Simulation summary

- ordered Zr0.5Ti0.5N [C2/m, #12], neutral titanium vacancy (site 1 of 2), 24-atom cell, from the pure elements: MACE-MPA-0 (machine-learned potential) energy of formation 2.54 eV
- ordered Si0.5Ge2.5N4 [Pm, #6], neutral germanium vacancy (site 3 of 5), 28-atom cell, from the pure elements: PBE (remark: doubtful: it includes the strain energy of another functional's geometry) energy of formation 8.12 eV